Formula  Space group  System  Method  Mean lattice thermal conductivity with one isotope of each element at 300 K by the Boltzmann equation in r2SCAN [W/(m K)]  Share of the heat-carrying phonons' scattering that is by four-phonon collisions at 300 K by the Boltzmann equation in r2SCAN [%]  Free path beyond which half of the heat is carried at 300 K by the Boltzmann equation in r2SCAN [nm]
Pt7AsS13  No. 10  temperature: 300  r2SCAN meta-GGA  46.06  6.6  182.0